{"formula": "SnGe", "sg": "F222", "case": "-3.6% (100) biaxial strain", "xc": "GGA-PBEsol", "electronic density of states near the Fermi level (within about 0.2 eV) [states/eV per atom]": 0.406, "total energy per atom referenced to zero strain [meV atom⁻¹]": 24.12, "avg. in-plane stress (+ = tension) [GPa]": -4.851}
{"formula": "ZnGa2Se4", "sg": "I-4", "case": "on the lattice of CdGa2Se4", "xc": "PBE+U", "CBM effective mass [m_e]": 0.14}
{"formula": "hcp Ir", "sg": "P63/mmc", "case": "-2% biaxial strain in the (0001) plane", "xc": "LDA", "electronic density of states near the Fermi level (within about 0.2 eV) [states/eV per atom]": 1.044, "total energy per atom referenced to zero strain [meV atom⁻¹]": 26.40, "avg. in-plane stress (+ = tension) [GPa]": -15.76}
{"formula": "Si2N2O", "sg": "Cmc21", "case": "-3% (001) biaxial strain", "xc": "PET-MAD-S 1.6 (machine-learned potential)", "total energy per atom referenced to zero strain [meV atom⁻¹]": 19.68, "avg. in-plane stress (+ = tension) [GPa]": -8.479}
{"formula": "Co4GeSi3", "sg": "R3", "case": "at 12 GPa", "xc": "r²SCAN", "relative change in volume ΔV/V0 [%]": -4.551}
{"formula": "A15 Mo3Si", "sg": "Pm-3n", "xc": "SCAN", "electronic density of states near the Fermi level (within about 0.2 eV) [states/eV per atom]": 0.435}
{"formula": "TiC2O6", "sg": "C222", "xc": "SevenNet-l3i5 (machine-learned potential)", "remark": "without LO-TO splitting", "highest optical phonon frequency at Γ [cm^-1]": 1261}
{"formula": "HfSnS4", "sg": "Cmmm", "case": "-0.8% biaxial strain in the (001) plane", "xc": "MACE-MPA-0 (machine-learned potential)", "total energy per atom referenced to zero strain [meV atom⁻¹]": 0.904, "avg. in-plane stress (+ = tension) [GPa]": -0.791}